Within evGW0 from r2SCAN, zinc-blende Ge₀.₅Si₀.₅ is found to have a minimum direct band gap (evGW0) of 2.68 eV.